DFT results

At the DD-PBE0 on HSE06 geometries level, As on N's site next to Ca on Ga's site in wurtzite GaN [P63mc] (charge 0, spin 1/2, about C3v symmetry, nucleus: Ga with 3 N at 1.91 to 1.95 Å and 1 As at 2.28 Å, 2.28 Å from the atom with the most spin, mean of 3 alike) (remark: the isotropic part lacks core polarization) shows an isotropic ⁶⁹Ga hyperfine coupling a of -49.1 MHz and an axial ⁶⁹Ga hyperfine coupling b (A∥ = a + 2b) of 2.61 MHz.